First-principles data

r2SCAN meta-GGA gives the (111) face of CaF2-type CoSi$_{2}$ (t$_{film}$ = 18.6 Å) a density of states at the Fermi energy of 0.466 states/eV per atom.

GGA-PBE predicts that the (001) face of Ca$_{2}$InN (No. 63) (t$_{film}$ = 10.0 Å) (remark: doubtful) has a density of states at the Fermi energy of 0.398 states/eV per atom.

GGA-PBEsol predicts that a freestanding sheet of 1T-TiSSe (5 layers thick) has a density of states at the Fermi energy of 0.242 states/eV per atom.

DFT-LDA predicts that the (0001) face of Ni$_{2}$O$_{3}$ (No. 167) (t$_{film}$ = 8.8 Å) has a density of states at the Fermi energy of 0.351 states/eV per atom, a spin polarisation in the vicinity of the Fermi level of 13.10 % and a largest atomic spin magnetic moment of 1.309 μB.

WC predicts that a sheet of TaS2 (R-3m) (1 layer) has a density of states at the Fermi energy of 0.451 states/eV per atom.

WC predicts that the (0001) face of MnCo$_{2}$ (No. 164) (t$_{film}$ = 11.9 Å) (remark: doubtful) has a density of states at the Fermi energy of 1.603 states/eV per atom.

r2SCAN meta-GGA predicts that the (0001) face of Ni3Sn-type Mg$_{3}$Cd (t$_{film}$ = 10.1 Å) (remark: doubtful) has a density of states at the Fermi energy of 0.269 states/eV per atom.

GGA-PBE gives a slab model of the (110) surface of WGeSi (thickness ≈ 14 Å, Pt substituted for the outermost Ge) a density of states at the Fermi energy of 0.441 states/eV per atom.

r2SCAN+SOC predicts that the (010) surface of ZrNb2 (Fmmm) (14.8 Å film) has a density of states at the Fermi energy of 1.498 states/eV per atom.

GGA-PBE predicts that the (001) face of PdAg$_{2}$ (No. 71) (t$_{film}$ = 17.3 Å) has a density of states at the Fermi energy of 0.281 states/eV per atom.

WC gives the (001) face of NiCu (No. 129) (t$_{film}$ = 21.1 Å) a density of states at the Fermi energy of 1.392 states/eV per atom, a largest atomic spin magnetic moment of 0.000 μB and a spin polarisation in the vicinity of the Fermi level of -67.36 %.

r2SCAN meta-GGA gives the (100) face of PtNiGeSi (No. 31) (t$_{film}$ = 7.1 Å) a density of states at the Fermi energy of 0.351 states/eV per atom.